Compound & System & Method & Remark & Result \\
\hline
non-resonant production of the fragment ion pair Ga⁺ + OH⁻ by electron impact on gaseous Ga(OH) & - & CCSD(T)//ωB97X-D3(BJ) & not checked against measurements & thermochemical threshold at 0 K 8.90 eV \\
In-site Cd in free-standing InSe single layer & - & HSE06 & - & stable charge state at midgap Fermi level -1 e; q$_{max}$ (stable charge states) 1 e; q$_{min}$ (stable charge states) -1 e \\
InGaZnO$_4$ in the amorphous state & O atom (bonded to 1 In, 1 Ga and 2 Zn; 2.50 Å from the defect) at an O vacancy holding one H (charge +1; as H on metal; the missing O was bonded to 3 In and 1 Zn; nearest metals Zn at 2.1 Å, In at 2.1 Å, In at 2.6 Å, In at 2.8 Å and Ga at 3.0 Å) & r2SCAN & such values missed their lab check; a learned potential made the glass; the structure isn't a minimum in HSE06; the sign means little, as η is near 1 & ¹⁷O QCC (C_Q) 2.71 MHz; asymmetry parameter η of the electric field gradient tensor 0.99 \\
shorted FeCAP made of (111)-oriented Pca21 Hf$_{0.5}$Zr$_{0.5}$O$_2$ and Co(0001) electrodes & 6 cation planes thick, ordered alloy, hcp Co strained to fit the film, abrupt single-domain model, polarization counted from cubic fluorite, planes counted from the interface that the polarization points away from & r²SCAN+rVV10 & not checked against measurements & polar cation–anion off-centring along the film normal in cation layer 1 0.15 angstrom; polar cation–anion off-centring along the film normal in cation layer 2 0.16 angstrom; polar cation–anion off-centring along the film normal in cation layer 3 0.17 angstrom; polar cation–anion off-centring along the film normal in cation layer 4 0.17 angstrom; polar cation–anion off-centring along the film normal in cation layer 5 0.17 angstrom; polar cation–anion off-centring along the film normal in cation layer 6 0.19 angstrom \\
dissociation step *RuCl(CO)$_3$ → *RuCl(CO)$_2$ + *CO on the (0001) facet of Ru & - & harmonic transition-state theory on RPBE//rev-vdW-DF2 & an earlier saddle may be higher & log10 k$_{fwd}$ (s⁻¹) at 200 °C 11.3; log10 k$_{fwd}$ (s⁻¹) at 300 °C 11.8; log10 k$_{fwd}$ (s⁻¹) at 400 °C 12.2; common logarithm of the rate constant of the back reaction in s⁻¹ per site, at 300 °C and unit coverages 9.7 \\
gaseous CoCp(CO)2 & 10 Pa in 100 Pa of N2 & unimolecular rate theory on ωB97M-V//PBE0-D3(BJ) & this method missed its lab check on main-group rates; the fastest channel needs a change of spin, so may be far slower; unsure, as CCSD(T) disagrees & log10 of an upper bound on the total one-step unimolecular decomposition rate in s⁻¹ at 100 °C 1.7; log10 of an upper bound on the total one-step unimolecular decomposition rate in s⁻¹ at 200 °C 4.1; log10 of an upper bound on the total one-step unimolecular decomposition rate in s⁻¹ at 300 °C 5.4; log10 of an upper bound on the total one-step unimolecular decomposition rate in s⁻¹ at 400 °C 6.0 \\
NH2 adsorbed on amorphous HfO2 with 6.7 OH per nm² & coverage 0.84 per nm², intact & RPBE-D3//r²SCAN+rVV10 & not checked against measurements; one small patch, and a learned potential made the glass; at best metastable, as a reacted form is lower in r2SCAN+rVV10 & ΔE$_{ads}$ (negative means binding) -0.85 eV \\
amorphous TiO$_2$ with 4.1 OH/nm² & reaction O-H* + Ru(acac)3 → O-Ru(acac)2* + Hacac (Ru(acac)3 = tris(acetylacetonato)ruthenium), supercell area of 1.46 nm² & rev-vdW-DF2//r²SCAN+rVV10 & r2SCAN+rVV10 missed its lab check on barriers; a lower, reacted state exists; one patch of a glass that a learned potential made; the saddle covers only part of the step & activation barrier from the adsorbed state 1.25 eV \\